First-principles data

[rev-vdW-DF2] substitutional defect As_Se in an unsupported 2H-WSe₂ sheet one monolayer thick (remark: depends on the cell's size; a carrier spreads over the cell; not checked against measurements): ΔH_f for q = 0 with solid As and solid Se as reservoirs = 1.62 eV
[r2SCAN+rVV10] Ti_W-V_S defect pair in a free-standing 2H-WS₂ monolayer (remark: a lower bound, as the guest's own compounds aren't counted; not checked against measurements): zero-charge defect formation energy, tungsten-rich growth conditions, bulk hcp Ti as reference phase = 1.14 eV, zero-charge defect formation energy, sulfur-rich growth conditions, bulk hcp Ti as reference phase = -0.14 eV
[r2SCAN+rVV10] substitutional defect Ti_S in an unsupported 2H-MoS₂ sheet one monolayer thick (remark: not checked against measurements): formation energy when neutral (from hcp Ti and α-S) = 2.65 eV
[rev-vdW-DF2] substitutional F on the N site (F_N) in freestanding monolayer h-BN (remark: depends on the cell's size; not checked against measurements): formation energy when neutral (from F2 gas and N2 gas) = 2.07 eV